We ran DFT-r2SCAN on a sheet of VSe2 and found that its electronic density of states near the Fermi level (within about 0.2 eV) is 0.436 states/eV per atom, its spin polarisation near the Fermi level is 82.08 % and its maximum atom-resolved spin moment is 1.346 Bohr magnetons.